AlLiRb2H6 in Fm-3m by B1WC → computed widest gap near the Fermi level 3.216 eV, computed gap between filled and empty levels 3.216 eV
IrNb3 in Pm-3n, Zr_Ir, 1 in 8 by PET-OMAD-S (machine-learned potential) → substitution energy 2.31 eV
Ta3W2C5 in Immm, (010) surface, 6.6 Å film by GGA-PBEsol → density of states within about 0.2 eV of the Fermi level 0.568 states/eV per atom
B2PSb in R3m, As_P (site 2 of 2), 1 in 18 by r2SCAN+SOC (remark: doubtful: it includes the strain energy of another functional's geometry) → substitution energy 0.36 eV
PrTeCl in P4/nmm by mBEEF → net moment 0.69 μB/atom
RhWNb14 in Cmmm, V_Nb^{×} (site 2 of 6), 32-atom cell by r²SCAN → density of states within about 0.4 eV of the Fermi level 1.024 states/eV per atom
AuAlS2 in P2/c by r2SCAN+rVV10 → mean electron mass 0.29 m_e
(1 1 0) AgCa2 surface in Pnma, 7.1 Å film by GGA-PBEsol → surface energy 0.72 J/m2